First-principles data

- orthorhombic AlTa2C3 [Cmcm]: PET-OMat-S (machine-learned potential) arithmetic mean of the Voigt and Reuss shear moduli 192.3 GPa, aggregate Young's modulus Y (VRH) 467.0 GPa
- orthorhombic MnFeNi2 [Pmmm]: PET-OMat-S (machine-learned potential) (remark: not the ground state; doubtful: it relaxed to a cell whose proportions differ from the given one's by over 8%) arithmetic mean of the Voigt and Reuss shear moduli 61.02 GPa, aggregate Young's modulus Y (VRH) 158.4 GPa